crystal  space group  system  method  remark  result
ErKTe2(11-20) slab  R-3m, rhombohedral  t_film = 4.4 Å  BEEF-vdW  -  magnetic moment 0.75 μB/atom
GaAlO3  P61, hexagonal  -  r2SCAN+D3(BJ)  doubtful: it includes the strain energy of another functional's geometry  E_form -2.53 eV atom⁻¹
La2Mg2N2SO  Pm, monoclinic  -  r2SCAN meta-GGA  doubtful  hole effective mass (harmonic mean over directions) 1.540 m0
Mg2C  Fm-3m  (110) surface, 7.7 Å film  HISS  -  computed bandgap energy 1.23 eV
NiSb2  Pa-3  (001) surface, 6.2 Å film  r2SCAN+rVV10  doubtful  workfunction 4.54 eV
Al3GaN2P2  P3m1, trigonal  -  DFT (PBEsol)  -  bulk modulus 114 GPa
Cu3Pt2Mo3  P-4m2, tetragonal  neutral Mo_Cu center (next to 4 Cu, 4 Mo and 4 Pt), 32 atoms per supercell, pure elements as reference  BLYP  doubtful: it includes the strain energy of another functional's geometry  formation enthalpy 0.11 eV
Ir3Te2  R32  -  HSE06 hybrid DFT  -  D(E) averaged from about 0.4 eV below to about 0.4 eV above EF 0.502 states/eV per atom
NbZnLaBaO6  P1, triclinic  -  HSE06 hybrid DFT  -  lattice parameter along the a axis 5.701 angstrom; lattice constant b 5.702 angstrom; cell parameter along the c axis 5.703 angstrom
AgBS2(0 0 1) slab  P21, monoclinic  t_film = 14.2 Å  mTASK  -  electron affinity (EA) 3.43 eV
HgSn5Se6(0 1 0) slab  C2/m, monoclinic  t_film = 12.5 Å  HSE06 hybrid DFT  -  computed direct band gap 0.930 eV
SbAs3Te3  Cm  -  rev-vdW-DF2  -  D(E) averaged from about 0.4 eV below to about 0.4 eV above EF 0.178 states/eV per atom; energy of mixing ΔE_mix (reference states: Sb4Te3 and As4Te3, both in space group R-3m) 1.049 meV/atom